Crystal & Space group & Case & Theory & Remark & Result \\
\hline
Sr₂NbRuO₆ & I4/m & - & DFT (PBEsol) & - & total magnetic moment per atom 0.10 μB/atom \\
Ge2Ga2O5 & P-3m1 & - & vdW-DF-cx & doubtful: it includes the strain energy of another functional's geometry & formation energy per atom -1.33 eV/atom \\
InSbSe₂Te & R3m & -1% biaxial strain in the (0001) plane & GLLB-SC & - & calculated direct band gap 0.468 eV \\
Cd₂HgCl₆ & Immm & - & HSE06@PBE & - & calculated band gap 3.08 eV \\